Computed values

formula; symmetry; system; theory; result
Y6As2PTe3; No. 2; Cl dopant on a Te site (Cl_Te) (site 2 of 2), 1 in 9; PBEsol; energy of substitution -0.07 eV
La-Au-Al-Ga compound LaAuAl3Ga3; No. 99; -; LAK; mean density of states in a window of roughly ±0.4 eV centred on EF 0.234 states/eV per atom